First-principles data

crystal; symmetry; system; functional; remark; surface energy [J/m2]
SrMg4; I4/m, tetragonal; (100) surface, 10.8 Å thin film; GGA-PBEsol; doubtful: the cells may differ in a second way, such as a distortion that only some of them made, so their differences needn't come from the stated change; 0.55
ordered In0.5Al0.5Se; R3m, rhombohedral; (11-20) surface, 9.3 Å thin film; GGA-PBEsol; -; 0.35